Computed values

A neutral Sn antisite on the Mg site (Sn$_\text{Mg}$) (next to 12 Mg) in hexagonal Mg$_{14}$YSn (space group P-6m2, no. 187) (32-atom cell) was studied in PBEsol, where its density of states within about 0.4 eV of the Fermi level equals 0.522 states/eV per atom.
Within PBEsol, a neutral Be vacancy (V$_\text{Be}$) in tetragonal BeNi$_{2}$Si (space group P4/mmm, no. 123) (32-atom cell) is found to have a density of states within about 0.4 eV of the Fermi level of 0.471 states/eV per atom.
A Se dopant on a P site (Se$_\text{P}$) in tetragonal La$_{2}$Pd$_{5}$P$_{2}$ (space group P4/mmm, no. 123) (1 in 8) was studied in PBEsol, where its density of states within about 0.4 eV of the Fermi level equals 0.339 states/eV per atom.
Within revTPSS, a neutral Si vacancy (site 5 of 5) in Ru8GeSi7 (space group P4/mmm) (32-atom cell) is found to have a density of states within about 0.4 eV of the Fermi level of 0.287 states/eV per atom.
Within PBEsol, VB3 (space group C2/m) is found to have a density of states within about 0.4 eV of the Fermi level of 0.180 states/eV per atom.
Within r²SCAN, a neutral Ni antisite on the Se site (Ni$_\text{Se}$) in cubic Ni$_{3}$Bi$_{2}$Se$_{2}$ (space group I2$_{1}$3, no. 199) (28-atom cell) is found to have a density of states within about 0.4 eV of the Fermi level of 0.457 states/eV per atom.
rhombohedral W$_{2}$TiSi$_{2}$C$_{5}$ (space group R3m, no. 160) was studied in r2SCAN+D3(BJ)-ATM+SOC, where its density of states within about 0.4 eV of the Fermi level equals 0.361 states/eV per atom.
Within LDA, tetragonal In$_{2}$TiZnN (space group P4/mmm, no. 123) is found to have a density of states within about 0.4 eV of the Fermi level of 0.730 states/eV per atom.
Within MS1, a neutral Pt vacancy (V$_\text{Pt}$) (site 1 of 3) in trigonal TiPt$_{3}$Si$_{6}$ (space group P3m1, no. 156) (30-atom cell) is found to have a density of states within about 0.4 eV of the Fermi level of 0.369 states/eV per atom.
A Cu dopant on a Mg site (Cu$_\text{Mg}$) in trigonal MgZrSb$_{2}$ (space group P-3m1, no. 164) (1 in 9) was studied in HSE06, where its density of states within about 0.4 eV of the Fermi level equals 0.246 states/eV per atom.
A Cr dopant on a Ta site (Cr$_\text{Ta}$) in 1T-TaS$_{2}$ (11.1% Cr) was studied in MS-B86bl, where its density of states within about 0.4 eV of the Fermi level equals 0.408 states/eV per atom, its spin polarisation near the Fermi level equals -4.65 %, its net spin moment of the cell equals 2.424 μB and its largest spin moment on one atom equals 2.645 μB.
Within HISS, neutral interstitial La (La$_\text{i}$) in triclinic La$_{13}$Zn$_{2}$ (space group P-1, no. 2) (30-atom cell) is found to have a density of states within about 0.4 eV of the Fermi level of 0.981 states/eV per atom.
A Sn dopant on an Al site (Sn$_\text{Al}$) (next to 11 Al and 1 Ni) in tetragonal NiAl$_{8}$ (space group I4/mmm, no. 139) (1 in 24) was studied in PBEsol, where its density of states within about 0.4 eV of the Fermi level equals 0.400 states/eV per atom.
tetragonal W$_{2}$RuPt (space group I4/mmm, no. 139) was studied in r²SCAN, where its density of states within about 0.4 eV of the Fermi level equals 0.458 states/eV per atom.
orthorhombic IrAl$_{3}$ (space group Pnma, no. 62) was studied in LDA, where its density of states within about 0.4 eV of the Fermi level equals 0.262 states/eV per atom.
Within HSEsol, a neutral Ga antisite on the In site (Ga$_\text{In}$) (next to 4 P) in rhombohedral In$_{3}$GaP$_{2}$Sb$_{2}$ (space group R3m, no. 160) (32-atom cell) is found to have a density of states within about 0.4 eV of the Fermi level of 0.029 states/eV per atom.
rock salt HfC (space group Fm-3m, no. 225) was studied in PBEsol, where its density of states within about 0.4 eV of the Fermi level equals 0.147 states/eV per atom.
A neutral Pd vacancy (V$_\text{Pd}$) (site 2 of 5) in tetragonal Pd$_{12}$AuSn$_{3}$ (space group P4/mmm, no. 123) (32-atom cell) was studied in r2SCAN+SOC, where its density of states within about 0.4 eV of the Fermi level equals 0.662 states/eV per atom.
Within r²SCAN, a neutral O interstitial in MoPd9Ag2 (space group P4/mmm) (24-atom cell) is found to have a density of states within about 0.4 eV of the Fermi level of 0.745 states/eV per atom.
Within HSE06, a neutral Ta vacancy (V$_\text{Ta}$) (6-fold site) in hexagonal Ta$_{4}$B$_{3}$Sn (space group P6$_{3}$/mmc, no. 194) (48-atom cell) is found to have a density of states within about 0.4 eV of the Fermi level of 0.228 states/eV per atom.
orthorhombic WRhAl$_{2}$ (space group Cmmm, no. 65) was studied in MS-PBEl, where its density of states within about 0.4 eV of the Fermi level equals 0.515 states/eV per atom.
Ag substituting for Pd in TiPdZn2 (space group F-43m) (1 in 8) was studied in LDA, where its density of states within about 0.4 eV of the Fermi level equals 0.448 states/eV per atom.
A Nb dopant on a Ta site (Nb$_\text{Ta}$) in rhombohedral Ta$_{2}$V$_{3}$Ni (space group R-3m, no. 166) (1 in 8) was studied in PBEsol, where its density of states within about 0.4 eV of the Fermi level equals 1.133 states/eV per atom.
A Mo dopant on a Fe site (Mo$_\text{Fe}$) in tetragonal HfFeAl$_{5}$ (space group P4/mmm, no. 123) (1 in 4) was studied in mBEEF, where its density of states within about 0.4 eV of the Fermi level equals 0.430 states/eV per atom.